First-principles data

Compound, Symmetry, Theory, Remark, Result
BaAg4In, "F-43m, No. 216", DFT-r2SCAN, -, unscreened free-electron (Drude) plasma energy 4.46 eV; lowest bulk plasmon energy 8.98 eV; plasmonic quality factor −ε1/ε2 at 633 nm 0.38; total solar absorptance of an opaque surface 36 %; luminous transmittance T_lum for a 10 nm thin film 23 %; absorptive part ε2 of the interband dielectric function averaged from 800 to 2500 nm 35
Ba4TiBi4, "P-43n, No. 218", r²SCAN+rVV10, -, number of electrons in occupied 5p states per Ba atom 6.0; band center ε_5p − E_VBM of occupied Ba states -13.46 eV; number of electrons in occupied 3d states per Ti atom 2.8; band center ε_3d − E_VBM of occupied Ti states -1.14 eV; number of electrons in occupied 6s states per Bi atom 1.8; band center ε_6s − E_VBM of occupied Bi states -9.66 eV
tetragonal CsAuI3 perovskite, I4/mmm, r²SCAN+rVV10, -, Vzz(Cs) 0.22 ×10²¹ V/m²; EFG asymmetry (Cs) 0.00; absolute value of the nuclear quadrupole coupling constant of cesium 0.018 MHz; highest nuclear quadrupole resonance frequency of cesium 0.004 MHz
Pt2Ge5, "C2/c, No. 15", DFT-r2SCAN, -, R(450 nm) 57 %; R(550 nm) 58 %; R(633 nm) 59 %; R(650 nm) 58 %
Mn6CN2, "P-31m, No. 162", DFT-r2SCAN, -, d(log moment)/d(log volume) 1.24; bulk modulus (K) 90.9 GPa
Li2AgScBr6, "R3, No. 146", r²SCAN+rVV10, -, formation energy -1.54 eV/atom
Ag3In2SbSe6, P-3m1, DFT-r2SCAN, -, worst-axis ρ0λ 361 ×10⁻¹⁶ Ω m²
Ir5In7, "I4mm, No. 107", DFT-r2SCAN, -, volume per atom 20.0 Å³/atom
C10H9Cl2N3O5, P-1, r²SCAN+rVV10 shifted to the HSE06 gap, -, zero-frequency electronic refractive index 1.90; high-frequency dielectric constant 3.60; refractive index n (λ = 589 nm) 2.04; optical birefringence (λ → ∞) 0.572; birefringence Δn at 589 nm 0.857; threshold energy for direct absorption of 1 per micrometer 2.04 eV
La5BiSe4, "Immm, No. 71", r²SCAN+rVV10, -, wavelength of the dip in R(λ) 670 nm; reflectivity at the dip 19 %
LaPS4, "P21/c, No. 14", r²SCAN+rVV10, -, formation energy -1.28 eV/atom
Ti3Ga2Al3, "Pmmm, No. 47", DFT-r2SCAN, "metallic, and in good metals electrons carry most of the heat", bulk modulus divided by modulus of rigidity 1.40; longitudinal acoustic velocity 6.91 km s⁻¹; shear wave velocity 4.17 km s⁻¹; mean acoustic wave velocity 4.62 km s⁻¹; Debye temperature 550 K; amorphous limit of the lattice thermal conductivity 1.4 W/(m K)